At the r2SCAN+rVV10 level, Cd substituting for Cu in Cu2CrGaO4 (C2/m) (1 in 8) shows a total spin magnetic moment of the cell of 0.969 μ_B and a largest local magnetic moment (spin contribution) of 2.559 μ_B.